Calculated properties

With PBE+D3(BJ), we obtain for a neutral selenium-on-sulfur antisite in Hf$_3$SSe$_4$Te [P3m1] (36 atoms/cell) an average outward movement of the atoms coordinating the defect site of 0.033 Å and a max. displacement of host atoms of 0.037 Å.
With LDA, we obtain for a (0001) slab of FeCo$_2$ [P$\bar{3}$m1] (thickness t = 6.2 Å) a net magnetization of 0.00 μB/atom.
Calculations on SbAs$_2$P [Pm] with PBEsol yield a mean atomic volume of 22.5 Å³ per atom.
Calculations on MoSeTe [P6$_3$mc] with rev-vdW-DF2 yield a mean atomic volume of 22.8 Å³ per atom.
With LDA, we obtain for a (100) slab of LiCuBr$_2$ [Pmn2$_1$] (thickness t = 6.0 Å) (remark: doubtful: it includes the strain energy of another functional's geometry) a γ$_{surf}$ of 0.25 J/m^2.
With CHGNet 0.3.0 (machine-learned potential), we obtain for TaV$_3$O$_8$ [C2/m] a mean atomic volume of 10.9 Å³ per atom.
With PBE+D4, we obtain for a neutral vacancy on the selenium sublattice in ordered InTe$_{0.25}$Se$_{0.25}$S$_{0.5}$ [P3m1] (32 atoms/cell) a calculated highest occupied to lowest unoccupied eigenvalue gap of 0.095 eV.
With PBEsol, we obtain for a (11$\bar{2}$0) slab of CoPt$_2$NiSi$_2$ [R3m] (thickness t = 5.7 Å) an average nearest-neighbor distance of 2.286 Å, a film thickness t from the outermost nuclear positions of 3.845 Å and a minimum interatomic distance of 2.226 Å.